Mg5RhAg in P4/mmm, tetragonal, Pd_{Rh} defect, 1-in-4 replacement; HSE06; density of states within about 0.4 eV of the Fermi energy 0.358 states/eV per atom
V2Fe5Pt in C222, orthorhombic; r2SCAN (remark: doubtful); density of states within about 0.4 eV of the Fermi energy 0.782 states/eV per atom; spin polarisation in the vicinity of the Fermi level -58.08 %; largest on-site spin moment 2.558 μB